Compound & Case & Functional & Remark & Result \\
\hline
monoclinic HfO$_2$(-111), initially bare, with O replaced by 2 F at 10.7 per nm² & recoil ejection of HfF2 from the surface, COM kick to HfF$_2$ along the outward normal, 4 Hf-F bonds to slab, group's Hf at depth 1.63 Å from topmost atom, A$_{cell}$ = 1.31 nm², T = 0 K & r2SCAN molecular dynamics & not checked against measurements; it probably comes clear as an ion, and the cost of making it neutral is counted; may be off, as the trajectory didn't conserve energy well; the threshold for a recoil of one of its atoms alone could be quite different & minimum recoil energy for the Hf to leave as HfF$_4$ 10.6 eV \\
chlorinated α-Al2O3(0001), with 5.1 terminal Cl and 5.1 bridging OH per nm² & recoil ejection of Cl from the surface, Cl knocked outward at 0° to the surface normal, no atom higher, 1 Cl-Al bond to the substrate, 1.37 nm² supercell at 0 K & r2SCAN molecular dynamics & not checked against measurements & critical recoil energy 6.32 eV; threshold recoil energy / frozen-atom removal energy 1.17 \\
F-modified Cu(111) (6.1 F nm⁻² added to the bare surface) & recoil ejection of Cu from the surface, outward normal kick, Cu site with 9 Cu-Cu and 1 Cu-F bonds to the surface, 1.44 Å down from the uppermost atom, 0.66 nm² surface cell at 0 K & r2SCAN molecular dynamics & this method missed its lab check on differences between elements' cohesive energies; may be off, as the trajectory didn't conserve energy well; it probably has to squeeze past another atom & critical recoil energy 5.59 eV; threshold recoil energy / frozen-atom removal energy 1.24 \\
Si0.5Ge0.5(100)-(2×1), with one H on each dimer atom, then modified (added HF: 3.3 per nm²) & recoil ejection of F from the surface, kick along the outward normal to the F atom, which has 1 F-Si bond to the surface and is outermost, 1.22 nm² cell at 0 K & r2SCAN molecular dynamics & not checked against measurements & critical recoil energy 8.17 eV; threshold recoil energy / frozen-atom removal energy 1.22 \\
H-terminated Si(111) (one H per surface Si) after addition of 5.2 HF per nm² & recoil ejection of H from the surface, H coordinated to 1 Si of the surface, topmost atom 1.44 Å higher, H kicked straight out along the normal, lateral cell area 1.15 nm², 0 K & r2SCAN molecular dynamics & this method missed its lab check on differences between elements' cohesive energies & critical recoil energy 4.06 eV; threshold recoil energy / frozen-atom removal energy 1.09 \\
reconstructed a-SiO$_2$ surface with OH, further modified with 0.7 HF per nm² & recoil ejection of SiF(OH) from the surface, COM kick to SiF(OH) along the outward normal, 2 Si-O bonds to slab, group's Si at depth 2.58 Å from topmost atom, A$_{cell}$ = 1.45 nm², T = 0 K & r2SCAN molecular dynamics & not checked against measurements; may be off, as the trajectory didn't conserve energy well; a learned potential made the glass; the threshold for a recoil of one of its atoms alone could be quite different & minimum recoil energy for the Si to leave as SiFO(OH) 15.1 eV \\